HgGa2Se2 (010) surface in C2/m, 9.3 Å thick film
functional: r²SCAN
IP: 5.19 eV

Pt3Ir2Al in Cmmm
functional: PBEsol
formation energy per atom: -0.26 eV atom⁻¹

Cd3Zn4SSe6 in Cm, In dopant on a Cd site (site 1 of 3), 11.1% In doping
functional: r²SCAN
lattice parameter a: 13.72 Å
unit cell dimension b: 4.097 Å
c: 12.46 Å
average distance from the impurity site to the 4 nearest atoms: 2.689 Å
atomic volume change ΔΩ/Ω0: 0.916 %

PdPb2 in I4/mcm
functional: MACE-MPA-0 (machine-learned potential)
shear modulus (VRH average): 17.89 GPa
VRH Young's modulus: 48.92 GPa
C11: 87.57 GPa
C12: 55.09 GPa
C13: 45.38 GPa
C33: 86.25 GPa

Au2CuAg5 in I4/mmm
functional: PBEsol
near-Fermi-level density of states (DOS, window half-width ≈ 0.4 eV): 0.275 states/eV per atom
shear modulus (VRH average): 40.29 GPa
VRH Young's modulus: 110.1 GPa
highest zone-center phonon frequency of the computed cell: 193.5 cm-1
energy of mixing ΔE_mix (reference states: AuCu3 and AuAg3, both in space group Pm-3m): 37.33 meV atom⁻¹
Poisson's ratio (Hill): 0.366

Sr2CaMg3, thin (110)-oriented layer, thickness ≈ 9 Å, indices referred to the ordered cell, Ba substituted for the outermost Ca
functional: HISS+SOC
near-Fermi-level density of states (DOS, window half-width ≈ 0.2 eV): 0.893 states/eV per atom

Hf2ZrCo4Si4 in Immm, neutral Si-on-Co antisite defect, relative to the pure elements, supercell of 33 atoms
functional: MACE-MPA-0 (machine-learned potential)
E_f: 0.78 eV

BiTaO4 in P-1, Ni substituting for Bi (site 2 of 2), 12.5% Ni
functional: PBEsol
total magnetization of the cell: 1 Bohr magnetons
max. atomic spin moment ms: 0.580 Bohr magnetons

ordered InP0.375As0.625 in P3m1, Al dopant on an In site (site 3 of 8), sublattice concentration 1/24
functional: PBEsol
energy of substitution: -0.49 eV

Ga3AlP2Sb2 in P3m1
functional: r²SCAN
near-Fermi-level density of states (DOS, window half-width ≈ 0.4 eV): 0.043 states/eV per atom

YSc4AlN6 in Pmm2, neutral Y vacancy, 48-atom simulation cell
functional: r²SCAN+D3(BJ)
remark: doubtful: the moment doesn't fit the electron count, so bands are partly filled on this k-mesh
total magnetization of the cell: 1.499 Bohr magnetons
max. atomic spin moment ms: 0.362 Bohr magnetons

TiPtNiZn (100) surface in I-4m2, 5.7 Å thick film
functional: r²SCAN+rVV10
workfunction: 4.44 eV

Lu2ZrTiO7 in Imma
functional: MACE-MPA-0 (machine-learned potential)
K0: 180 GPa

Zr3S in Cmcm, P substituting for S, 1 in 6
functional: PBEsol
near-Fermi-level density of states (DOS, window half-width ≈ 0.4 eV): 0.761 states/eV per atom

CsCrTe2 in R-3m, neutral Te vacancy, 28-atom simulation cell
functional: LDA
total magnetization of the cell: 23 Bohr magnetons
max. atomic spin moment ms: 3.951 Bohr magnetons

molybdenum phosphide (MoP) in P3m1, La dopant on a Mo site, sublattice concentration 1/18
functional: r²SCAN
lattice parameter a: 3.284 Å
c: 3.212 Å
average distance from the impurity site to the 6 nearest atoms: 2.670 Å
atomic volume change ΔΩ/Ω0: 4.035 %